{"formula": "NiSiSr", "sg": "P4/nmm", "xc": "DFT-PBEsol", "density of states within about 0.2 eV of the Fermi level [states/eV per atom]": 0.603}
{"formula": "Ag4Au2NaRbS4", "sg": "C2/m", "xc": "DFT-PBEsol", "mean electronic relative permittivity": 6.294, "long-wavelength refractive index (mean over directions)": 2.509}
{"formula": "MnPb4", "sg": "Im-3m", "xc": "DFT (LDA)", "volume [Å³/atom]": 27.3}
{"formula": "Al3Ti4", "sg": "P6/mmm", "case": "shear strain of +3% between the [1-100] and [0001] directions", "xc": "MS0", "computed band gap [eV]": 0.00}
{"formula": "IrO4Pd", "sg": "Cmmm", "case": "+0.75% (001) biaxial strain", "xc": "AM05", "computed band gap [eV]": 0.00}
{"formula": "CaGeS4Tl2", "sg": "I-42m", "xc": "DFT-PBEsol", "remark": "doubtful", "mean electronic relative permittivity": 7.864, "long-wavelength refractive index (mean over directions)": 2.804}
{"formula": "AlAsInP", "sg": "Pmm2", "case": "under uniaxial strain of -0.75% in the [001] direction", "xc": "DFT (r2SCAN)", "volume [Å³/atom]": 24.2}
{"formula": "Cu2S4V", "sg": "P-42m", "xc": "r2SCAN+D3(BJ)", "lattice constant a [Å]": 5.357, "lattice constant c [Å]": 4.937, "density [g/cm³]": 3.589, "mean distance to the nearest neighbour [Å]": 2.194, "mean distance from S to its 3 nearest neighbours [Å]": 2.229}
{"formula": "AlCInZr2", "sg": "P4/mmm", "xc": "DFT-PBEsol", "resistivity times mean free path, ρλ (along c) [10⁻¹⁶ Ω m²]": 10.24}
{"formula": "CsO2Tl", "sg": "R-3m", "xc": "DFT-PBEsol", "shear modulus (Hill average) [GPa]": 25.91, "Young's modulus (Hill average) [GPa]": 70.05, "elastic constant C11 [GPa]": 120.5, "elastic constant C12 [GPa]": 79.10, "elastic constant C13 [GPa]": 44.22}
{"formula": "Ba2Mg", "sg": "I4/mmm", "xc": "DFT-PBEsol", "bulk modulus [GPa]": 12}
{"formula": "Mg2O6Sn3Zn", "sg": "Fmm2", "xc": "DFT (r2SCAN)", "highest zone-centre vibration of the computed cell [cm⁻¹]": 621.9, "energy of mixing from MgSnO2 and ZnSnO2 in the I4mm structure [meV/atom]": 6.899}
{"formula": "Pd2TaV", "sg": "P4mm", "xc": "DFT-PBEsol", "lowest optical phonon at the zone centre (negative if imaginary) [cm⁻¹]": 133.1}
{"formula": "Mn3Ni6PdPt2", "sg": "C2/m", "xc": "SevenNet-0 (machine-learned potential)", "transverse speed of sound in a polycrystal [km/s]": 2.212, "elastic Debye temperature [K]": 317.7}
{"formula": "PdSbSr", "sg": "P-6m2", "case": "under uniaxial strain of +2% in the [1-100] direction", "xc": "DFT-PBEsol", "density of states within about 0.2 eV of the Fermi level [states/eV per atom]": 0.514, "mean Fermi velocity [10⁵ m/s]": 5.790, "energy relative to the unstrained cell [meV/atom]": 3.025, "uniaxial stress, positive in tension [GPa]": 1.785}
{"formula": "Cd3Hg2MgSe6", "sg": "P3m1", "xc": "DFT-PBEsol", "shear modulus (Hill average) [GPa]": 14.24, "Young's modulus (Hill average) [GPa]": 39.06, "elastic constant C11 [GPa]": 70.96, "elastic constant C12 [GPa]": 44.25, "elastic constant C13 [GPa]": 36.53, "elastic constant C33 [GPa]": 78.92}